formula	space group	functional	result
zinc-blende ZnSe	F$\bar{4}$3m, #216	an optimally tuned hybrid (PBE-based, with a spin-orbit correction)	theoretical excess of the least direct gap over the band gap, by the optimally tuned hybrid 0.00 eV
Ga$_2$TeS$_2$	I4$_1$md, #109	an optimally tuned hybrid (PBE-based, with a spin-orbit correction)	theoretical excess of the least direct gap over the band gap, by the optimally tuned hybrid 0.02 eV
Al$_2$BiAs	I$\bar{4}$2d, #122	an optimally tuned hybrid (PBE-based, with a spin-orbit correction)	theoretical excess of the least direct gap over the band gap, by the optimally tuned hybrid 0.00 eV
Zn$_5$SeS$_4$	I$\bar{4}$m2, #119	an optimally tuned hybrid (PBE-based, with a spin-orbit correction)	theoretical excess of the least direct gap over the band gap, by the optimally tuned hybrid 0.00 eV
Zn$_2$SnSiP$_4$	I$\bar{4}$, #82	an optimally tuned hybrid (PBE-based, with a spin-orbit correction)	theoretical excess of the least direct gap over the band gap, by the optimally tuned hybrid 0.24 eV
2H-SiC	P63mc	an optimally tuned hybrid (PBE-based)	theoretical excess of the least direct gap over the band gap, by the optimally tuned hybrid 1.90 eV; tuned share of exact exchange at short range 24.9 %; spread of the Wannier function that it's tuned on 2.05 Å²
Sr(N$_3$)$_2$	Fddd, #70	an optimally tuned hybrid (PBE-based, with a spin-orbit correction)	theoretical excess of the least direct gap over the band gap, by the optimally tuned hybrid 0.04 eV
Li2SrSiTe4	I-42m	an optimally tuned hybrid (PBE-based, with a spin-orbit correction)	theoretical excess of the least direct gap over the band gap, by the optimally tuned hybrid 0.00 eV